Simulation summary

Task: estimate the r²SCAN+rVV10 result for K2BaMgSb2 [Pmc21, no. 26].
Answer: mean Bader charge (K) 0.73 e, mean Bader charge (Ba) 1.25 e, mean Bader charge (Mg) 1.46 e and mean Bader charge (Sb) -2.08 e

Task: estimate the r²SCAN result for LaSc2Fe9 [R-3m, no. 166].
Answer: magnetisation 1.23 T and spin polarisation at Fermi level -53 %

Task: estimate the r²SCAN result for BaRhIn3Sn [Pmma, no. 51].
Answer: interband ε2 (0.5 eV) 21, interband ε2 (0.75 eV) 22, interband ε2 (1 eV) 29, interband ε2 (1.25 eV) 43, interband ε2 (1.5 eV) 34 and interband ε2 (2 eV) 24

Task: estimate the r²SCAN + SOC result for BaP2S6 [C2/c, no. 15].
Answer: valence spin splitting 0.00 meV, valence spin splitting coefficient α 0.00 eV Å, conduction spin splitting 0.00 meV and conduction spin splitting coefficient α 0.00 eV Å

Q: What does r²SCAN give for Gd2US5 [Pnma, no. 62]?
A: The volume is 21.9 Å³ per atom.

Q: What does r²SCAN+rVV10 give for Rb2Hg2SnI4 [I4/mmm, no. 139]?
A: The mean Bader basin volume (Rb) is 30.6 Å³, the mean Bader basin volume (Hg) is 33.7 Å³, the mean Bader basin volume (Sn) is 23.8 Å³ and the mean Bader basin volume (I) is 49.1 Å³.

Q: What does r²SCAN+rVV10 give for BaPtBi2 [Cmcm]?
A: The plasma frequency is 3.65 eV, the rms Fermi velocity is 7.04 ×10⁵ m/s, the resistivity times mean free path is 26.9 ×10⁻¹⁶ Ω m², the lowest plasma frequency is 2.32 eV, the highest plasma frequency is 4.30 eV and the resistivity times mean free path along best axis is 19.6 ×10⁻¹⁶ Ω m².

Q: What does r²SCAN give for Sc7Sn [Fm-3m]?
A: The states at Fermi level with spin-orbit coupling is 0.71 per eV per atom.

Task: estimate the r²SCAN result for BaIr2BP [I4mm, no. 107].
Answer: states at the Fermi level 0.23 per eV per atom

Q: What does r²SCAN give for Zr2Ir2Ge [C2/c]?
A: The interband ε2 (3 eV) is 18 and the interband ε2 (5 eV) is 12.

Q: What does r²SCAN+rVV10 give for BaMnSbF [P4/nmm, no. 129]?
A: The hole mass (in the ab plane) is 0.40 m_e.

Task: estimate the r²SCAN result for Pr3Ir4Ge13 [Pm-3n].
Answer: states at the Fermi level 0.38 per eV per atom

Task: estimate the r²SCAN result for Sr2Pd5Au5 [Pmmm, no. 47].
Answer: states at the Fermi level 0.32 per eV per atom

Task: estimate the r²SCAN result for K2BaZn2O4 [C2/m].
Answer: field gradient Vzz (K) 4.77 ×10²¹ V/m², field gradient's asymmetry (K) 0.27, quadrupole coupling size (K) 6.96 MHz, highest NQR line (K) 3.52 MHz, field gradient Vzz (Ba) -21.7 ×10²¹ V/m² and field gradient's asymmetry (Ba) 0.75

Task: estimate the r²SCAN+U result for Sr3FeRhO6 [R-3c, no. 167].
Answer: effective density of valence states at 300 K 8.9e+19 per cm³, distance to the next valence band of its spin 0.05 eV and distance to the valence top of the other spin 0.05 eV

Q: What does r²SCAN give for SrAgBeF5 [Cmcm, no. 63]?
A: The electrons per atom (filled shells, Ag 4d) is 9.9, the band centre from the valence band top (filled shells, Ag 4d) is -1.36 eV, the electrons per atom (filled shells, F 2p) is 5.7 and the band centre from the valence band top (filled shells, F 2p) is -4.28 eV.

Task: estimate the r²SCAN+rVV10 result for As2Se2S [R3m, no. 160].
Answer: band centre from the valence band top (filled shells, S 3p) -3.17 eV

Q: What does r²SCAN give for TaRuRhGa [I-4m2, no. 119]?
A: The shear modulus is 105 GPa, the Young's modulus is 277 GPa, the Poisson ratio is 0.31, the density is 12.9 g/cm³, the hydrostatic bulk modulus is 249 GPa and the universal anisotropy index is 0.42.

Task: estimate the r²SCAN result for Y3Mg3Ir2Ag [P-62m, no. 189].
Answer: states at the Fermi level 0.64 per eV per atom

Task: estimate the r²SCAN+rVV10 result for Sr4GeBr4 [C2/m, no. 12].
Answer: nearest neighbours (Sr–Ge) 2.99 Å and nearest neighbours (Sr–Br) 3.13 Å

Task: estimate the r²SCAN+U shifted to the HSE06 gap result for Ni2CoV3(PO4)6 [P1].
Answer: calculated onset above band gap 0.03 eV, onset of direct absorption at 10 per μm 2.56 eV, direct absorption at 589 nm 0.51 per μm and efficiency of an ideal solar cell 0.5 μm thick by direct absorption 18.1 %

Task: estimate the r²SCAN result for Rh2GaAl8 [C2/m, no. 12].
Answer: unscreened plasma energy of free electrons 4.53 eV, least unscreened plasma energy over polarisations 3.96 eV, lowest plasmon 17.66 eV, sunlight absorbed by an opaque piece 39 %, daylight through a 10 nm film 13 % and width of hyperbolic range 0.00 eV

Task: estimate the r²SCAN result for MoRh4Pt3 [I4/mmm].
Answer: mean Bader charge (Mo) 1.17 e, mean Bader charge (Rh) -0.02 e and mean Bader charge (Pt) -0.36 e

Q: What does r²SCAN+rVV10 give for C18H11ClN2S [P-1, no. 2]?
A: The electrons per atom (filled shells, S 3p) is 3.9, the band centre from the valence band top (filled shells, S 3p) is -2.58 eV, the electrons per atom (filled shells, Cl 3p) is 5.1 and the band centre from the valence band top (filled shells, Cl 3p) is -3.26 eV.

Q: What does r²SCAN shifted to the HSE06 gap give for Zn2InVO6 [C2/c, no. 15]?
A: The refractive index at 589 nm (at 6° from c) is 2.03, the refractive index at 589 nm (along b) is 2.13 and the refractive index at 589 nm (nearly perpendicular to the bc plane) is 2.17.

Task: estimate the r²SCAN result for NiPd3 [I4/mmm, no. 139].
Answer: density 11.2 g/cm³

Task: estimate the r²SCAN result for Na3CrH6 [R-3].
Answer: magnetisation 0.31 T

Q: What does r²SCAN + SOC give for Zn3InGaO6 [Cm, no. 8]?
A: The valence spin splitting is 6 meV and the conduction spin splitting is 0.00 meV.

Task: estimate the r²SCAN result for SrCaAg2F6 [P21/c].
Answer: mean Bader charge (Ag) 0.76 e, mean Bader charge (Sr) 1.71 e, mean Bader charge (Ca) 1.67 e and mean Bader charge (F) -0.82 e

Task: estimate the r²SCAN + SOC result for SrNb8O14 [Pbam, no. 55].
Answer: r2SCAN gap with the coupling 0.41 eV

Task: estimate the r²SCAN result for HfCoRhSn [F-43m, no. 216].
Answer: colour CIELAB (L*) 78, colour CIELAB (a*) -10, colour CIELAB (b*) 10 and colour CIELAB (C*) 14

Q: What does r²SCAN shifted to the HSE06 gap give for Cu2GaAlO4 [P-3m1]?
A: The refractive index at 589 nm (across c) is 2.35 and the refractive index at 589 nm (along c) is 2.02.